Calculated properties

BiAsS3 (Pnma), (001) surface, 13.0 Å film / DFT-PBEsol / ionization energy: 5.36 eV
thallium indium bromide (Tl4InBr5) (I4/m), (100)-oriented surface, 5.2 Å thick layer / DFT-r2SCAN / ionization energy: 5.48 eV
lead cadmium sulfide (Pb3CdS4) (Imm2), (100)-oriented surface, 10.1 Å thick layer / DFT-r2SCAN / ionization energy: 5.12 eV
Mn2GeBr6 (C2/m), atomically thin sheet, 2-layer-thick film / r2SCAN+rVV10 / ionization energy: 6.43 eV
cobalt chloride (CoCl3) (P-31m), atomically thin sheet, 4-layer-thick film / DFT-r2SCAN / ionization energy: 7.09 eV
InLaOSe2 (P4/nmm), (100)-oriented surface, 8.2 Å thick layer / DFT-r2SCAN / ionization energy: 4.80 eV
Pb2SeTe (Pmmn), (100)-oriented surface, 17.7 Å thick layer / DFT-r2SCAN / ionization energy: 4.75 eV
barium indium telluride (BaIn2Te4) (I422), (100)-oriented surface, 16.9 Å thick layer / DFT-PBEsol / ionization energy: 5.32 eV
CuSrSF (P4/nmm), (100)-oriented surface, 5.8 Å thick layer / DFT-PBEsol / ionization energy: 3.44 eV
strontium tin sulfide (SrSnS3) (R-3), (11-20)-oriented surface, 10.2 Å thick layer / DFT-r2SCAN / ionization energy: 6.05 eV
BaCuBSe3 (C2/m), (100) surface, 15.4 Å film / DFT-PBEsol (remark: doubtful: the cells may differ in a second way, such as a distortion that only some of them made, so their differences needn't come from the stated change) / ionization energy: 3.82 eV
Pt4S3Se5 (Cm), atomically thin sheet, layer number N = 1 / r2SCAN+D3(BJ)-ATM (remark: doubtful) / ionization energy: 5.85 eV
SbSeCl (R-3m), atomically thin sheet, 3-layer-thick film / r2SCAN+D3(BJ) (remark: doubtful) / ionization energy: 6.47 eV
scandium zirconium tantalum oxide (ScZrTaO6) (P42nm), (100)-oriented surface, 4.8 Å thick layer / r2SCAN+D3(BJ) / ionization energy: 8.01 eV
sodium niobium selenide (Na3NbSe4) (I-43m), (001)-oriented surface, 14.7 Å thick layer / DFT-r2SCAN / ionization energy: 6.02 eV
Bi2S3 (R-3c), (0001) surface, 9.3 Å film / DFT-HSE06 / ionization energy: 5.16 eV